DFT results

## single Cu adatom on the Cu_0.75Ta_0.25 surface alloy on Cu(100) (alloyed in the top layer only)
transition-state theory on RPBE with r2SCAN+rVV10's prefactor results
remark: not checked against measurements; the adatom is partly embedded, or the surface buckles under it; the added element's arrangement is assumed; the prefactor is assumed, and may be tenfold off
exchange rate per path with a surface atom at 25 °C: 8.1e+08 s⁻¹
exchange rate per path with a surface atom at 100 °C: 4.5e+09 s⁻¹
exchange rate per path with a surface atom at 250 °C: 3.2e+10 s⁻¹
exchange rate per path with a surface atom at 400 °C: 9.6e+10 s⁻¹

## hydroxylated monoclinic HfO2(-111) surface (2.3 terminal OH/nm², 2.3 bridging OH/nm²), Cl atom (in Cl3Ge; bonded to Ge, and to Hf of the surface; one of 2 alike) of reacted GeCl4 (split into Cl3Ge (on Hf and O) and Cl (on Hf)), coverage 0.76 per nm²
HSE06 ΔSCF on r2SCAN+rVV10 geometries results
remark: its lab check passed, but had no case like this; other products may be lower
EB(Cl 2p3/2) (adsorbate-free surface E_vac = 0, calibrated to one experimental line): 203.76 eV

## amorphous Ga-Zn oxide (Ga:Zn = 1:2), Zn atom (neighbours O at 1.94, 2.00, 2.05, 2.19 and 2.25 Å; nearest metal Ga at 2.75 Å; 4.49 Å from the defect) at an O vacancy (charge +1; the missing O was bonded to 2 Ga and 1 Zn; nearest metals Zn at 1.4 Å, Ga at 2.1 Å, Ga at 2.5 Å, Ga at 2.7 Å and Ga at 3.3 Å)
HSE06 on r2SCAN geometries results
remark: not checked against measurements; a learned potential made the glass; the isotropic part lacks core polarization; this form is never the stable one in HSE06
A_iso(⁶⁷Zn): 10.2 MHz
zinc-67 principal hyperfine parameter A of smallest magnitude: 9.5 MHz
principal ⁶⁷Zn hyperfine coupling constant of intermediate magnitude: 9.8 MHz
⁶⁷Zn HFC tensor principal value of greatest magnitude: 11.2 MHz

## Br adsorbed on clean Mo(211), coverage 16.5 nm⁻², removal of one surface atom as MoBr5(g), 0.97 nm² cell
RPBE//r2SCAN+rVV10 results
remark: not checked against measurements; a rebuilt layer, which a real surface needn't reach; an upper bound
energy of removal at the most favourable site found, using surface ligands where any are needed: -0.01 eV